Computed values

When AgAuB2O4 in C2 is calculated with N12 (remark: doubtful: it includes the strain energy of another functional's geometry), the energy of mixing from AgBO2 and AuBO2 in the C2/c structure is -15.08 meV/atom.